Calculated properties

| Formula | Space group | Theory | Result |
|---|---|---|---|
| SrCu | #63 | DFT (r2SCAN) | lowest ω_opt(Γ) (< 0 if imaginary) 95.07 1/cm; electron-phonon mass enhancement parameter λ 0.228; conduction-electron mean free path at 300 K 12.34 nm |
| LiGaSeS | #24 | DFT (PBEsol) | lowest ω_opt(Γ) (< 0 if imaginary) 83.06 1/cm; average electronic part of the relative permittivity 5.550; mean long-wavelength refractive index 2.356 |